First-principles data

Compound  System  Theory  Remark  Change in ideal work of separation per segregant atom, Rice-Wang thermodynamic model, segregant at its most favourable site on either fracture surface (negative if embrittling) [eV]
B at the Σ3 (112)[1-10] symmetric tilt grain boundary in fcc Cu  one solute atom per 0.63 nm²  GGA-PBEsol  only its sign in r2SCAN was checked against measurements  0.34
S at the Σ7 (321)[-111] symmetric tilt grain boundary in bcc Mo  one solute atom per 0.93 nm²  GGA-PBEsol  only its sign in r2SCAN was checked against measurements  -1.76